Computed values

Calculations on C9H4MnN2O4 [P21/c] with r2SCAN+rVV10 yield an E_exf per unit area of 28.8 meV/Å^2, an exfoliation energy of 38 meV per atom, a monolayer ionization potential of 4.99 eV, an electron affinity of the monolayer of 2.67 eV and a layer thickness between outermost atomic planes of 6.64 angstrom.

Calculations on LuBr2Cl [C2/m] with r2SCAN+rVV10 yield an E_exf per unit area of 9.9 meV/Å^2, an exfoliation energy of 50 meV per atom, an exfoliation energy E_exf referenced to a more stable stacking sequence of 10.3 meV/Å^2 and a monolayer ionization potential of 7.84 eV.

Calculations on Sr2RhGe [R3m] with r2SCAN+rVV10 yield an E_exf per unit area of 45.0 meV/Å^2, an exfoliation energy of 178 meV per atom, a Fermi-level DOS of the isolated layer of 0.83 per eV per atom, a Φ_monolayer of 2.79 eV and a net moment μ_net of the free-standing layer of 0.38 μB per formula unit.

With r2SCAN+rVV10, we obtain for TaPd2Se3 [P21/m] an E_exf per unit area of 23.8 meV/Å^2, an exfoliation energy of 80 meV per atom, a Fermi-level DOS of the isolated layer of 0.28 per eV per atom, a Φ_monolayer of 5.24 eV and a layer thickness between outermost atomic planes of 3.74 angstrom.